Pd2Cr3 (C2/m) by r2SCAN meta-GGA => mean Bader charge on chromium atoms 0.40 e, mean Bader charge on palladium atoms -0.60 e
InZnCuPd (F-43m) by r2SCAN meta-GGA => mean Bader charge on palladium atoms -0.71 e, mean Bader charge on copper atoms -0.10 e, mean Bader charge on zinc atoms 0.32 e, mean Bader charge on indium atoms 0.49 e
SnSrS3 (Pnma) by r2SCAN meta-GGA => mean Bader charge on strontium atoms 1.56 e, mean Bader charge on tin atoms 1.68 e, mean Bader charge on sulfur atoms -1.08 e
ordered Na0.75Li0.25AgF2 (C2/m) by r2SCAN meta-GGA => mean Bader charge on sodium atoms 0.89 e, mean Bader charge on lithium atoms 0.93 e, mean Bader charge on silver atoms 0.72 e, mean Bader charge on fluorine atoms -0.81 e
Pd9ZrHf2 (P4/mmm) by r2SCAN meta-GGA => mean Bader charge on hafnium atoms 1.85 e, mean Bader charge on zirconium atoms 1.81 e, mean Bader charge on palladium atoms -0.61 e
AlCu3Sr4 (Pmm2) by r2SCAN meta-GGA => mean Bader charge on strontium atoms 1.22 e, mean Bader charge on copper atoms -1.41 e, mean Bader charge on aluminum atoms -0.65 e
BiSnMgLa (Pmmm) by r2SCAN+rVV10 => mean Bader charge on lanthanum atoms 1.26 e, mean Bader charge on magnesium atoms 1.21 e, mean Bader charge on tin atoms -1.20 e, mean Bader charge on bismuth atoms -1.27 e
SnPt3La2 (P6_3/mmc) by r2SCAN meta-GGA => mean Bader charge on lanthanum atoms 1.69 e, mean Bader charge on platinum atoms -1.08 e, mean Bader charge on tin atoms -0.13 e
ZnPdMg3 (C2/m) by r2SCAN meta-GGA => mean Bader charge on magnesium atoms 1.47 e, mean Bader charge on palladium atoms -2.73 e, mean Bader charge on zinc atoms -1.67 e
GaGd3N (Pm-3m) by r2SCAN meta-GGA => mean Bader charge on gadolinium atoms 1.34 e, mean Bader charge on gallium atoms -2.09 e, mean Bader charge on nitrogen atoms -1.92 e
Y4SbTe3 (Cmmm) by r2SCAN+rVV10 => mean Bader charge on yttrium atoms 1.66 e, mean Bader charge on antimony atoms -1.95 e, mean Bader charge on tellurium atoms -1.56 e
Mg3Ge2 (P43212) by r2SCAN meta-GGA => mean Bader charge on magnesium atoms 1.53 e, mean Bader charge on germanium atoms -2.29 e
AlTa4P (P4/mcc) by r2SCAN meta-GGA => mean Bader charge on tantalum atoms 0.50 e, mean Bader charge on aluminum atoms -0.35 e, mean Bader charge on phosphorus atoms -1.64 e
PtPbSr2O6 (P2_1/c) by r2SCAN meta-GGA => mean Bader charge on strontium atoms 1.63 e, mean Bader charge on lead atoms 2.05 e, mean Bader charge on platinum atoms 1.62 e, mean Bader charge on oxygen atoms -1.15 e
Ti3VPd (Ima2) by r2SCAN meta-GGA => mean Bader charge on titanium atoms 0.85 e, mean Bader charge on vanadium atoms -0.31 e, mean Bader charge on palladium atoms -2.25 e
Sn3Ti4Sc2N3 (C2/c) by r2SCAN meta-GGA => mean Bader charge on scandium atoms 1.57 e, mean Bader charge on titanium atoms 1.44 e, mean Bader charge on tin atoms -0.99 e, mean Bader charge on nitrogen atoms -1.97 e